Eu4Ti3O10 (I4/mmm): theory against experiment

Lattice constant c
- calculated, PBE+U: 28.27 Å
- expt.: 28.1 Å (Sr4Ti3O10 type)

Lattice constant a
- calculated, PBE+U: 3.942 Å
- expt.: 3.9 Å (Sr4Ti3O10 type)